Computed values

1. La3YGe2I4 (Pm): PBE+D3(BJ) average distance d$_{avg}$ from La to the 6 nearest atoms 3.156 angstrom, average distance d$_{avg}$ from Y to the 6 nearest atoms 3.055 angstrom